Simulation summary

Within r²SCAN, Au on Ga's site in GaAl7N8 (Cm) (an ordered alloy) (remark: the spin is unsure) is found to have a unpaired electrons (charge +2) of 2, a unpaired electrons (charge +1) of 3, a unpaired electrons (charge 0) of 2, a unpaired electrons (charge -1) of 1, a unpaired electrons (charge -2) of 0.0 and a local moment on the Au atom (charge +2, in its PAW sphere) of 0.46 μB.
Ba incorporated on the Al sublattice in GaAl3P4 (No. 215) (alloy with ordered site occupancies) was studied in r²SCAN, where its unpaired electrons (charge 0) equals 1 and its unpaired electrons (charge -1) equals 0.0.
Within r²SCAN, Rh incorporated on the Ga sublattice in Ga3AlP4 (No. 215) (alloy with ordered site occupancies) (remark: the spin is unsure) is found to have a unpaired electrons (charge +2) of 0.0, a unpaired electrons (charge -2) of 2 and a local moment on the Rh atom (charge -2, in its PAW sphere) of 0.92 μB.
Within r²SCAN, Re incorporated on the Mg sublattice in MgZnO2 (No. 26) (alloy with ordered site occupancies) (remark: the spin is unsure) is found to have a unpaired electrons (charge +4) of 1, a unpaired electrons (charge +3) of 2, a unpaired electrons (charge 0) of 3, a local moment on the Re atom (charge +4, in its PAW sphere) of 0.77 μB, a local moment on the Re atom (charge +3, in its PAW sphere) of 1.56 μB and a local moment on the Re atom (charge 0, in its PAW sphere) of 2.40 μB.
C on Mg's site in MgZn7Se8 (F-43m) (an ordered alloy) was studied in r²SCAN, where its unpaired electrons (charge +2) equals 0.0, its unpaired electrons (charge +1) equals 1, its unpaired electrons (charge 0) equals 0.0 and its local moment on the C atom (charge +1, in its PAW sphere) equals 0.41 μB.
Within r2SCAN+rVV10, an interstitial Cr atom in orthorhombic GeSe (remark: a lower state may be missing) is found to have a unpaired electrons (charge +3) of 3, a unpaired electrons (charge -1) of 3 and a local moment on the Cr atom (charge +3, in its PAW sphere) of 2.88 μB.
An interstitial Ta atom in As2Se3 (No. 12) was studied in r2SCAN+rVV10 (remark: the spin is unsure; a lower state may be missing; the guest may have taken a host atom's site), where its unpaired electrons (charge +5) equals 0.0 and its unpaired electrons (charge +3) equals 0.0.
Pd incorporated on the Al sublattice in CuAu-ordered GaAlAs2 (alloy with ordered site occupancies) was studied in r²SCAN (remark: the spin is unsure), where its unpaired electrons (charge -2) equals 1 and its local moment on the Pd atom (charge -2, in its PAW sphere) equals 0.35 μB.
Bi incorporated on the Zn sublattice in sphalerite ZnTe was studied in r2SCAN+rVV10, where its unpaired electrons (charge +1) equals 0.0, its unpaired electrons (charge 0) equals 1, its unpaired electrons (charge -1) equals 0.0 and its local moment on the Bi atom (charge 0, in its PAW sphere) equals 0.45 μB.
K incorporated on the B sublattice in zinc-blende BP (No. 216) was studied in r²SCAN, where its unpaired electrons (charge +1) equals 1, its unpaired electrons (charge 0) equals 0.0, its unpaired electrons (charge -1) equals 1, its unpaired electrons (charge -2) equals 0.0, its local moment on the K atom (charge +1, in its PAW sphere) equals 0.05 μB and its local moment on the K atom (charge -1, in its PAW sphere) equals 0.01 μB.
Sn on S's site in galena (PbS) (Fm-3m) was studied in r2SCAN+rVV10 (remark: a lower state may be missing; the spin is unsure), where its unpaired electrons (charge -1) equals 1, its unpaired electrons (charge -2) equals 0.0 and its local moment on the Sn atom (charge -1, in its PAW sphere) equals 0.16 μB.
An interstitial Ag atom in HfZrO4 (No. 2) (alloy with ordered site occupancies) was studied in r²SCAN (remark: the spin is unsure; a lower state may be missing), where its unpaired electrons (charge +3) equals 0.0, its unpaired electrons (charge +2) equals 1, its unpaired electrons (charge +1) equals 0.0, its unpaired electrons (charge -1) equals 0.0 and its local moment on the Ag atom (charge +2, in its PAW sphere) equals 0.37 μB.
Within r²SCAN, Ag incorporated on the Nb sublattice in zeta-Nb2O5 (remark: the spin is unsure) is found to have a unpaired electrons (charge +6) of 2, a unpaired electrons (charge +5) of 1, a unpaired electrons (charge +3) of 1, a unpaired electrons (charge -3) of 1, a unpaired electrons (charge -4) of 0.0 and a local moment on the Ag atom (charge +6, in its PAW sphere) of 0.03 μB.
Within r2SCAN+rVV10, an interstitial Ni atom in stibnite (Sb2S3) (remark: a lower state may be missing) is found to have a unpaired electrons (charge +3) of 1, a unpaired electrons (charge +2) of 0.0, a unpaired electrons (charge +1) of 1, a unpaired electrons (charge 0) of 0.0 and a unpaired electrons (charge -2) of 0.0.
Within r2SCAN+rVV10, Ag incorporated on the Ga sublattice in GaAlSb2 (No. 115) (alloy with ordered site occupancies) (remark: the spin is unsure) is found to have a unpaired electrons (charge 0) of 0.0, a unpaired electrons (charge -1) of 1, a unpaired electrons (charge -2) of 0.0 and a local moment on the Ag atom (charge -1, in its PAW sphere) of 0.07 μB.
Rh incorporated on the Sb sublattice in antimonselite (Sb2Se3) (4c Wyckoff site, 5 Se neighbors, mean distance 2.84 Å) was studied in r2SCAN+rVV10 (remark: the spin is unsure; a lower state may be missing), where its unpaired electrons (charge +1) equals 1.